[r2SCANh] Cs2MoCl4Br2 (I4/mmm), K_Cs defect, 1 in every 8 substituted (remark: doubtful): calculated largest energy gap near the Fermi level = 1.108 eV
[DSH] MnWO4 (Cmcm), V_Mn^{0} defect, 36 atoms/cell (remark: not the ground state; doubtful): calculated largest energy gap near the Fermi level = 1.818 eV
[DFT (PBEsol)] CaSb2F12, atomically thin sheet: calculated largest energy gap near the Fermi level = 5.170 eV, calculated energy gap between occupied and unoccupied states = 5.170 eV
[PBEsol+U] stannite Cu2CdSnS4: calculated largest energy gap near the Fermi level = 0.380 eV, calculated energy gap between occupied and unoccupied states = 0.029 eV [experiment: band gap 1.39 eV (tetragonal)]
[LC-ωPBE] Mg2Cd2STe3 (P1), Bi_Te defect (next to 3 Cd and 1 Mg), 1 in every 12 substituted (remark: doubtful): calculated largest energy gap near the Fermi level = 5.124 eV
[BEEF-vdW] Ti2HgCl4 (C2/m), Br substituting for Cl (site 2 of 2), 6.25% Br (remark: doubtful: it relaxed to a cell whose proportions differ from the given one's by over 8%): calculated largest energy gap near the Fermi level = 0.269 eV, calculated energy gap between occupied and unoccupied states = 0.269 eV
[hybrid DFT (HSE06)] K2PbHfSe4 (P2/m), neutral Se interstitial, 32-atom cell: calculated largest energy gap near the Fermi level = 1.199 eV, calculated energy gap between occupied and unoccupied states = 1.199 eV
[DFT (PBEsol)] Zn3MoN4 (Pmn21), O substituting for N (site 2 of 3), 1 in 16: calculated largest energy gap near the Fermi level = 2.087 eV, calculated energy gap between occupied and unoccupied states = 0.000 eV
[DFT (PBEsol)] K4CdCl6 (R-3c), neutral K vacancy (6-fold site), 44-atom cell: calculated largest energy gap near the Fermi level = 4.122 eV, calculated energy gap between occupied and unoccupied states = 0.000 eV
[hybrid DFT (HSE06)] tialite (Al2TiO5): calculated largest energy gap near the Fermi level = 4.748 eV, calculated energy gap between occupied and unoccupied states = 4.748 eV
[hybrid DFT (HSE06)] NbVO5 (Pnma), Hf substituting for V, 1 in 4 (remark: doubtful: the moment doesn't fit the electron count, so bands are partly filled on this k-mesh): calculated largest energy gap near the Fermi level = 2.515 eV, calculated energy gap between occupied and unoccupied states = 0.000 eV, total spin moment per cell = 0.500 μB, maximum atom-resolved spin moment = 0.218 μB
[hybrid DFT (HSE06)] Ag2HgGeS2Se2 (C2), Al substituting for Hg, 1 in 4: calculated largest energy gap near the Fermi level = 0.588 eV, calculated energy gap between occupied and unoccupied states = 0.000 eV